Computed values

Crystal & Space group & Method & net magnetic moment μ [μB per atom] \\
\hline
NaFePdF6 & P312 & r2SCAN+rVV10 & 0.33 \\